Simulation summary

According to PET-OMAD-S (machine-learned potential), NaLaRuH₆ (space group #216) has a bulk modulus of 55 GPa. According to r2SCAN meta-GGA, Al2Te3Se2 (space group Cm) has a mass per unit volume of 4.642 g/cm^3, a ⟨dNN⟩ of 2.545 Å, an a-axis lattice constant of 11.09 Å, a unit cell dimension b of 6.780 Å, a c of 7.874 Å and a cell angle beta (conventional cell) of 134.1 degrees.